With r²SCAN+U, we obtain for Sr₂UNpO₆ [P2₁/c] an E_form of -3.44 eV/atom.
Calculations on Ti3MnRu2Al3 [P-62m] with r²SCAN yield an E_form of -0.50 eV/atom.
Calculations on La₂PdCuSi₂ [P6̄m2] with r²SCAN yield an E_form of -0.82 eV/atom.
Calculations on Mg₃Zr₄ [I4/mmm] with r²SCAN yield an E_form of -0.01 eV/atom.
With r²SCAN+rVV10, we obtain for Rb2CeBr2Cl4 [I4/mmm] an E_form of -2.21 eV/atom.
Calculations on C₁₂H₁₃Br₂OP [Cc] with r²SCAN+rVV10 yield an E_form of -0.13 eV/atom.
With r²SCAN, we obtain for Y₁₂InGa₇ [I4/mcm] an E_form of -0.66 eV/atom.
With r²SCAN, we obtain for Ni₂Pt₈Ga [C2/m] an E_form of -0.19 eV/atom.